Simulation summary

NaHCl2 (space group Pnnm) (+4.5% uniaxial strain along [010], other dimensions held) was studied in vdW-DF-cx, where its calculated smallest direct gap equals 5.869 eV.

Within r2SCAN+D3(BJ), C3H5N9 (space group P-1) (+2% biaxial strain in the (001) plane, other dimensions held) is found to have a calculated smallest direct gap of 3.747 eV.